Q: What does transition-state theory on ωB97M-V//r²SCAN+rVV10 give for the reaction Mo(CO)6 → Mo(CO)5* + CO at a full inhibitor layer of butyl(dimethylamino)dimethylsilane (bound by SiMe2(nBu)(NMe2) + H* → SiC6H15* + C2H7N; 2.1 per nm²) on non-crystalline SiO2 with 4.1 surface OH groups per square nanometer (cell footprint 1.45 nm², gas pressure set to 10 Pa) (remark: not checked against measurements; one patch of a glass that a learned potential made; the slab has a lower form; with estimated vibrations)?
A: The log10(r_net / s⁻¹) per site at 150 °C, competing reactions neglected is -13.1, the log10(r_net / s⁻¹) per site at 250 °C, competing reactions neglected is -10.7 and the log10(r_net / s⁻¹) per site at 350 °C, competing reactions neglected is -9.0.

Q: What does transition-state theory on ωB97M-V//r²SCAN+rVV10 give for the reaction N-H* + Ru(PhEt)(Et-chd) → N-Ru(Et-chd)(PhEt·H)* (Ru(PhEt)(Et-chd) = (1-ethyl-1,4-cyclohexadiene)(ethylbenzene)ruthenium) at a full inhibitor layer of acetic acid (bound by AcOH + NH2* → C2H3O2* + NH3; 4.3 per nm²) on amorphous Si3N4, surface groups: 4.3 NH2/nm² + 4.3 NH/nm² (cell footprint 1.16 nm², gas pressure set to 10 Pa) (remark: not checked against measurements; crowded by its periodic images; its edge-sharing tetrahedra may be unusually reactive; one patch of a glass that a learned potential made; the product can fall back, so it assumes a further step that takes 1 s; the slab has a lower form; with estimated vibrations)?
A: The log10(r_net / s⁻¹) per site at 150 °C, competing reactions neglected is -40.0, the log10(r_net / s⁻¹) per site at 250 °C, competing reactions neglected is -35.3 and the log10(r_net / s⁻¹) per site at 350 °C, competing reactions neglected is -32.2.